Be3CdZn3S7 in R3m, #160, neutral v_Be (site 1 of 3), 42-site supercell
functional: DFT (LDA)
remark: doubtful: the moment doesn't fit the electron count, so bands are partly filled on this k-mesh
net spin moment of the cell: 1.647 μB
largest spin moment on one atom: 0.207 μB

barium zirconate in I4/mcm, #140, Ca_Zr, with 25% calcium
functional: TASK
net spin moment of the cell: 2 μB
largest spin moment on one atom: 0.312 μB

TaV3O10 in P-4m2, N substituting for O (next to 1 V), 10% N
functional: LDA+U
net spin moment of the cell: 0.978 μB
largest spin moment on one atom: 0.268 μB

La2YScO6 in R3, #146, Sr_La (site 2 of 2), sublattice concentration 1/6
functional: optPBE-vdW
net spin moment of the cell: 0.935 μB
largest spin moment on one atom: 0.137 μB

VNICl3, S substituting for Cl (site 3 of 3) in a sheet, 16.7% S
functional: DFT-r2SCAN
remark: doubtful
net spin moment of the cell: 0.500 μB
largest spin moment on one atom: 0.138 μB

Al7P6As in Imm2, #44, Si_Al (site 1 of 4), sublattice concentration 1/14
functional: BLYP
remark: doubtful
net spin moment of the cell: 0.252 μB
largest spin moment on one atom: 0.027 μB

β-InSe, Re at the Se position, 25% Re-doped
functional: DFT (LDA)
remark: doubtful
net spin moment of the cell: 0.004 μB
largest spin moment on one atom: 0.001 μB

BaZnCl4 in Pbcn, #60, neutral Cl_i, 24-site supercell
functional: DFT-r2SCAN
net spin moment of the cell: 1 μB
largest spin moment on one atom: 0.559 μB

MgCd5STe5 in P3m1, Cl substituting for S, 1 in 4
functional: DFT-HSE06
remark: doubtful
net spin moment of the cell: 0.000 μB
largest spin moment on one atom: 0.000 μB

triclinic CaSi2O5, Fe_Si (site 5 of 5), sublattice concentration 1/8
functional: MS1
net spin moment of the cell: 4 μB
largest spin moment on one atom: 3.233 μB

SrCuSeF in P4/nmm, Sb substituting for Se, 1 in 8
functional: DFT-HSE06
remark: doubtful
net spin moment of the cell: 1 μB

Ga2S2Te in I4_1md, #109, Nb_Ga, sublattice concentration 1/16
functional: r2SCAN+rVV10
net spin moment of the cell: 2 μB
largest spin moment on one atom: 1.224 μB

GeSi2 in Pmna, #53, Co_Si (next to 4 Si), sublattice concentration 1/16
functional: AM05
remark: doubtful
net spin moment of the cell: 0.107 μB
largest spin moment on one atom: 0.061 μB

manganese selenide in R-3m, #166, Sb_Se (site 1 of 2), sublattice concentration 1/12
functional: DFT-HSE06
remark: not the ground state
net spin moment of the cell: 57.76 μB
largest spin moment on one atom: 4.555 μB

Ag3NO3Se in R3c, P substituting for Se, 1 in 4
functional: DFT (LDA)
remark: doubtful
net spin moment of the cell: 0.000 μB
largest spin moment on one atom: 0.000 μB

3C-silicon carbide in F-43m, #216, vanadium atom occupying a silicon lattice site, with 3.7% vanadium
functional: r2SCAN+SOC
net spin moment of the cell: 0.991 μB
largest spin moment on one atom: 0.965 μB
largest orbital moment on one atom, in size: 0.019 μB

FePtPd2Ni12 in Pmm2, neutral Pt-on-Ni antisite (site 4 of 8), 32-atom cell
functional: r2SCAN+rVV10
remark: doubtful
net spin moment of the cell: 26 μB

strontium orthostannate in Cmce, #64, W_Sn, sublattice concentration 1/4
functional: DFT-PBEsol
net spin moment of the cell: 1.944 μB
largest spin moment on one atom: 0.882 μB

Mg4AuSn in R-3m, Mn substituting for Mg (10-fold site), 1 in 16
functional: DFT-PBEsol
remark: doubtful
net spin moment of the cell: 3.652 μB

KB2TaO6 in Pmn2_1, #31, neutral v_K, 40-site supercell
functional: TASK
net spin moment of the cell: 1 μB
largest spin moment on one atom: 0.135 μB

neptunium diarsenide in P4/nmm, #129, neutral v_Np, 24-site supercell
functional: HISS
remark: doubtful
net spin moment of the cell: 20.08 μB

ZnBi2F12, O_F (site 2 of 6) in a sheet, with 2.78% oxygen
functional: DFT (LDA)
net spin moment of the cell: 1 μB

B20 cobalt monosilicide, Be_Si, with 12.5% beryllium
functional: DFT-r2SCAN
remark: doubtful
net spin moment of the cell: 2.034 μB
largest spin moment on one atom: 0.687 μB

Ta4V2C3 in P3m1, Mn substituting for Ta (site 3 of 4), 1 in 16
functional: DFT-r2SCAN
remark: doubtful
net spin moment of the cell: 2.471 μB